Calculations on NaBi$_{3}$O$_{4}$Cl$_{2}$ [Amm2] with the Bethe-Salpeter equation for an X-ray absorption spectrum (on r2SCAN's bands) (remark: at one of Cl's 2 sites) yield a Cl K-edge XANES first-peak cross section (BSE) of 0.18 Mb.